With HSE06, we obtain for the (010) face of BiScSr2O6 [P2_1/c] (film 5.8 angstroms in thickness) a surface energy of 1.07 J/m^2.
Calculations on the (010) face of BiInS2 [P2_1/m] (film 11.1 angstroms in thickness) with PBEsol yield a surface energy of 0.33 J/m^2.
Calculations on the (0001) face of RhNb4 [R-3m] (film 13.8 angstroms in thickness) with rev-vdW-DF2 (remark: doubtful: it includes the strain energy of another functional's geometry) yield a surface energy of 3.29 J/m^2.
Calculations on the (101) face of PdMg2 [I4/mcm] (film 10.5 angstroms in thickness) with HSE06 (remark: doubtful: it includes the strain energy of another functional's geometry) yield a surface energy of 1.05 J/m^2.
Calculations on the (010) face of Ca2CdAsBi [Cmc2_1] (film 8.1 angstroms in thickness) with MACE-MPA-0+D3(BJ) (machine-learned potential) yield a surface energy of 0.97 J/m^2.
Calculations on the (110) face of Al5Co4Fe [P4/mmm] (film 6.0 angstroms in thickness) with SevenNet-0 (machine-learned potential) yield a surface energy of 2.06 J/m^2.
With PET-OMAD-S (machine-learned potential), we obtain for the (110) face of AlWTi2 [Fm-3m] (film 4.5 angstroms in thickness) a surface energy of 2.14 J/m^2.
Calculations on the (001) surface of Y3Sc2 [C2/c] (12.4 Å film) with HISS (remark: doubtful: it includes the strain energy of another functional's geometry) yield a surface energy of 1.28 J/m^2.
Calculations on the (110) face of Ni5Pt3 [P4/mmm] (film 5.6 angstroms in thickness) with MEAM (force field) yield a surface energy of 1.98 J/m^2.
With LDA, we obtain for the (100) face of RuCaB [P4/nmm] (film 9.9 angstroms in thickness) (remark: doubtful: it includes the strain energy of another functional's geometry) a surface energy of 1.59 J/m^2.
With LDA, we obtain for the (110) face of Zn3CrZr4 [P4/mmm] (film 9.3 angstroms in thickness) (remark: doubtful: it includes the strain energy of another functional's geometry) a surface energy of 2.20 J/m^2.
With r2SCAN, we obtain for the (100) face of LiNa4I5 [Immm] (film 4.4 angstroms in thickness) a surface energy of 0.19 J/m^2.
With HSE06, we obtain for the (100) face of PtFr2H2 [I4/mmm] (film 4.4 angstroms in thickness) (remark: doubtful: it includes the strain energy of another functional's geometry) a surface energy of 0.24 J/m^2.
Calculations on the (010) surface of ZrMoSi [Pnma] (3.5 Å film) with HSE06 (remark: doubtful: it includes the strain energy of another functional's geometry) yield a surface energy of 2.48 J/m^2.
With optB88-vdW, we obtain for the (11-20) surface of Hf4AlC2Te [P-6m2] (6.7 Å film) (remark: doubtful: it includes the strain energy of another functional's geometry) a surface energy of 1.92 J/m^2.
Calculations on the (101) face of AlZnY4 [P4/mmm] (film 10.1 angstroms in thickness) with PBEsol yield a surface energy of 1.38 J/m^2.
With r2SCAN+D3(BJ), we obtain for the (110) surface of Ag7Al3 [Pmm2] (7.1 Å film) (remark: doubtful: it includes the strain energy of another functional's geometry) a surface energy of 1.13 J/m^2.
Calculations on the (10-10) surface of Hf6VAs2 [P-62m] (19.1 Å film) with PET-MAD-S 1.6 (machine-learned potential) yield a surface energy of 1.64 J/m^2.
With r2SCAN, we obtain for the (001) face of ZnSb2 [P2_1/c] (film 12.9 angstroms in thickness) a surface energy of 0.51 J/m^2.
Calculations on the (010) face of IrSbP [P2_1/c] (film 6.2 angstroms in thickness) with PBEsol yield a surface energy of 1.41 J/m^2.
With PBEsol, we obtain for the (001) face of NbScGe [P4/nmm] (film 22.1 angstroms in thickness) a surface energy of 1.16 J/m^2.
With HSE06, we obtain for the (010) face of SnAu2In2 [P2_1/m] (film 9.4 angstroms in thickness) (remark: doubtful: it includes the strain energy of another functional's geometry) a surface energy of 0.65 J/m^2.
With SevenNet-0 (machine-learned potential), we obtain for the (010) face of RuBa2O2Se2 [C2/m] (film 10.0 angstroms in thickness) a surface energy of 0.41 J/m^2.
With r2SCAN+D3(BJ), we obtain for the (11-20) surface of LaY4Se5 [R-3m] (6.1 Å film) a surface energy of 1.12 J/m^2.